Q: What does B3LYP-D4/C-PCM give for the fifth transition state in the aqueous cleavage of the Si-N bond of Si(NH2)2F-NHSiH3 (a cluster model of silicon nitride) by water (helped by NH3) (3 further explicit waters, etchant at 1 mol/L, associative path; at this point: Si-N breaks)?
A: The Si-N distance (bond to the leaving group) is 2.418 Å and the magnitude of the imaginary frequency is 173 cm-1.

Q: What does r2SCAN-D4//ωB97X-D3(BJ) give for gaseous RuF2Cl2 (name: dichlorodifluororuthenium) (remark: a ground state's spin is unsure)?
A: The electronic energy of the quintet relative to the triplet is -0.23 eV and the electronic energy of the singlet relative to the triplet is 0.19 eV.

Task: estimate the r2SCAN result for an unsupported (110) film with a thickness of 1.9 nm, made of ruthenium aluminide (Pm-3m) (9 atomic layers, with 7.9 N atoms/nm² adsorbed in an ordered layer on the top face, 300 K, current along [001]) (remark: not checked against measurements; for the clean film: magnetic here, unlike the bulk, perhaps spuriously; for the clean film: functionals differ widely on its moments).
Answer: ratio to the clean film's ballistic conductance (along the same crystal direction) 0.882

Q: What does r2SCAN give for Ga replacing B (Ga_B) in Al7BN8 (Cm) (an ordered alloy)?
A: The distance from the Ga atom to its nearest neighbour, N (charge 0) is 1.94 Å and the displacement of the Ga atom from the lattice site (charge 0) is 0.06 Å.